NiVO$_4$ in #15 was studied in GGA-PBEsol, where its magnetization M equals 0.17 μB per atom.
A neutral As vacancy in Si3As4 in P-43m (28-atom cell, As-rich) was studied in rSCAN (remark: doubtful: it includes the strain energy of another functional's geometry), where its formation energy equals 2.50 eV.
Within r²SCAN, the Y$_5$SiSe$_5$ (100) surface in #12 (12.1 Å film) is found to have a surface formation energy of 1.26 J/m2.
the CoPt$_8$ (100) surface in #139 (8.2 Å film) was studied in GGA-PBEsol, where its WF equals 5.36 eV.
the KInS (001) surface in #63 (12.0 Å film) was studied in HISS, where its calculated smallest valence-to-conduction band gap at the same k-point equals 1.470 eV.
The neutral $\mathrm{V_{Fe}}$ defect (site 2 of 3) in Hf$_6$Fe$_5$Ni in #71 (24-atom cell) was studied in mBEEF, where its electronic density of states near the Fermi level (within about 0.4 eV) equals 0.541 states/eV per atom.
Within HSE, In$_3$Al$_3$N$_2$As$_4$ in #156 is found to have an electronic density of states near the Fermi level (within about 0.4 eV) of 0.042 states/eV per atom.
Within MS1, the $\mathrm{Ta_{Nb}}$ defect in Nb$_3$S$_4$ in #176 (1 in 12) is found to have an electronic density of states near the Fermi level (within about 0.4 eV) of 0.415 states/eV per atom.
The neutral $\mathrm{Sc_{Sn}}$ defect (site 1 of 2) in ScPt$_{12}$Sn$_3$ in #123 (32-atom cell, from the pure elements) was studied in PET-OMat-S (machine-learned potential), where its formation energy equals -2.71 eV.
The $\mathrm{F_{B}}$ defect in Hf$_4$BC$_3$ in #221 (1 in 4) was studied in r²SCAN, where its electronic density of states near the Fermi level (within about 0.4 eV) equals 0.162 states/eV per atom.
Within PET-OMat-S (machine-learned potential), a neutral C interstitial in IrPd3Ni4Si8 in Cm (32-atom cell, from the pure elements) is found to have a formation energy of 2.29 eV.
the Ir$_2$Ni (001) surface in #62 (3.9 Å film) was studied in HISS (remark: doubtful: it includes the strain energy of another functional's geometry), where its surface formation energy equals 1.73 J/m2.
C substituting for N (next to 3 Al and 3 In) in Sc2InAlN4 in R3m (1 in 16) was studied in r²SCAN (remark: doubtful: the moment doesn't fit the electron count, so bands are partly filled on this k-mesh), where its total magnetization of the cell equals 0.781 μB and its maximum site-projected spin moment equals 0.304 μB.
Within r²SCAN, the Sc$_4$Ag$_2$InAl (10$\bar{1}$0) surface in #166 (7.0 Å film) is found to have a WF of 3.62 eV.
The $\mathrm{Br_{Te}}$ defect in Y$_5$Ni$_2$Te in #69 (1 in 4) was studied in HSE, where its substitutional energy equals 1.16 eV.
The neutral $\mathrm{V_{In}}$ defect (site 1 of 2) in InAlN$_2$ in #31 (32-atom cell, from the pure elements) was studied in PET-OMat-S (machine-learned potential), where its formation energy equals 5.63 eV.